- hydroxylated α-cristobalite SiO₂(101) (single silanols, 4.9 OH/nm²), reaction O-AlBr2* + NH3 → O-AlBr(NH2)* + HBr (co-reactant's ligand exchange; following O-H* + AlBr3 → O-AlBr2* + HBr; the grafted Al is bonded to one O and one OH of the surface), 1.63 nm² cell: HSE06-D3(BJ)//r2SCAN+rVV10 with a ωB97M-V cluster correction (remark: not checked against measurements; other bonds change too) E_rxn (non-interacting reactants to non-interacting products) -0.66 eV
- the reaction CH3CH2I* → C2H5* + I* on Mo(110) precovered with 10.7 O per nm², 1.12 nm² cell: RPBE//rev-vdW-DF2 (remark: not checked against measurements; the layer has a lower arrangement that the search missed) reaction energy at infinite separation of the adsorbed species -0.90 eV
- the reaction CH3CH2CH2N(CH3)CH3* → CH3CHCH2N(CH3)CH3* + H* on Al-terminated Ni2Al3(10-11): RPBE//rev-vdW-DF2 (remark: not checked against measurements) reaction energy at infinite separation of the adsorbed species -0.43 eV
- clean m-ZrO₂(1̄11), etch step *OH + *OH → *O + H2O(g) (H2O forming from OH and a neighbouring OH; once the site has reacted with 2 HF), 1.33 nm² cell: RPBE//r2SCAN+rVV10 (remark: not checked against measurements; other bonds change too; the initial surface may have a lower form) reaction energy to the separated products, at the best site found 0.74 eV
- amorphous-phase SnO₂, reaction Sn-O + H2 → Sn-H + H-O of one molecule with one Sn-O bond, at one 1.93 Å bond picked for a low transition state and for a low product, with the attacked Sn bonded to 5 O, and the leaving O to 2 Sn at an angle of 128° to the bond: r2SCAN+rVV10 (remark: this method missed its lab check on reaction energies; a learned potential made the glass; the search is unsure in glasses with a metal; reducing the cations instead may be far more favourable; the attacked bond doesn't fully break) E(product) − E(empty glass) − E(free molecule) -0.75 eV
- reaction Ir(MeCp)(cod)* → Ir(cyclo[CH2CH2CHCHCH2CHCHCH])(MeCp)* + H* on Ir(100), cod: 1,5-cyclooctadiene: rev-vdW-DF2 (remark: this method puts whole depositions too far uphill; an adsorbate's ring lies on the surface, and has nearly left its metal; close to its periodic image, so may depend on the cell's size) reaction energy at infinite separation of the adsorbed species -3.39 eV
- bare β-Si3N4(0001), reaction SiH3* → SiH2* + H* (further dissociation; following SiH3(NiPr2) → SiH3* + NiPr2*; the grafted Si is bonded to one N of the surface), 1.50 nm² cell: HSE06-D3(BJ)//r2SCAN+rVV10 (remark: not checked against measurements) reaction energy 0.30 eV, reaction energy (to the product, at the best site found) -1.07 eV
- RuF₅(ad) + Al(CH₃CH(CH₂)CH₃)2(ad) → RuF₄(ad) + Al(CH₃CH(CH₂)CH₃)2F(ad) on RuAl(100) (Al-terminated): RPBE//rev-vdW-DF2 (remark: this method puts whole depositions too far uphill) reaction energy at infinite separation of the adsorbed species -2.44 eV
- *SiH₂ → *SiH + *H over Pt(111): RPBE//rev-vdW-DF2 (remark: not checked against measurements) reaction energy at infinite separation of the adsorbed species -0.76 eV
- the reaction cyclo[C(CH(CH3)2)CHCHC(CH3)(O)CHCH]* + O* → cyclo[C(C(CH3)2)CHCHC(CH3)(O)CHCH]* + OH* on Ru(10-11): r2SCAN+rVV10//rev-vdW-DF2 (remark: not checked against measurements) reaction energy at infinite separation of the adsorbed species 0.01 eV
- otherwise H-covered diamond(001)-2×1, reaction C2H5* → H* + C2H4(g) (β-hydride elimination; the group's β H atom goes to the C atom that bore the alkyl) at the two atoms of one dimer (C-C2H5 and C-H), 1.01 nm² cell: ωB97M-V//r2SCAN+rVV10 (remark: not checked against measurements) ΔE to the non-interacting products (reaction energy) 1.05 eV
- Si₂H₆* → 2 SiH₃* on mixed Ni/Si-terminated NiSi(111) with 2.6 PF₃/nm² preadsorbed, 1.16 nm² cell: RPBE//rev-vdW-DF2 (remark: not checked against measurements) reaction energy at infinite separation of the adsorbed species -1.11 eV
- reaction HCl* + O* → OH* + Cl* on Si/Ti-terminated Ti₅Si₃(0001): optB88-vdW//rev-vdW-DF2 (remark: not checked against measurements; the program warned about an electronic state; an adsorbed atom has sunk below the surface) reaction energy at infinite separation of the adsorbed species -1.15 eV
- amorphous-phase ZnSnO₃, reaction Zn-O + NH3 → Zn-NH2 + H-O of one molecule with one Zn-O bond, at one 1.91 Å bond picked as typical, with the attacked Zn bonded to 4 O, and the leaving O to 2 Zn and 1 Sn at angles of 103° and 117° to the bond: r2SCAN on r2SCAN+rVV10 geometries (remark: the same calculation in r2SCAN+rVV10 missed its lab check on reaction energies; a learned potential made the glass; other bonds change too; the search is unsure in glasses with a metal; includes a lasting rearrangement of the glass) E(product) − E(empty glass) − E(free molecule) 1.34 eV
- loss of one F atom from adsorbed SiF₃N(CH₃)₂ to the Co/Si-terminated CoSi₂(110) surface, leaving SiF₂N(CH₃)₂* and F*: rev-vdW-DF2 (remark: not checked against measurements) reaction energy at infinite separation of the adsorbed species -0.56 eV
- amorphous-phase GeSe, reaction Ge-Ge + H2O → Ge-OH + H-Ge of one molecule with one Ge-Ge bond, at one 2.56 Å bond picked as typical, with the attacked Ge bonded to 1 Se and 2 Ge, and the leaving Ge to 1 Se and 3 Ge at angles of 98°, 128° and 132° to the bond: r2SCAN+rVV10 (remark: this method missed its lab check on reaction energies; a learned potential made the glass; the attacked bond doesn't fully break; includes a lasting rearrangement of the glass) E(product) − E(empty glass) − E(free molecule) 0.54 eV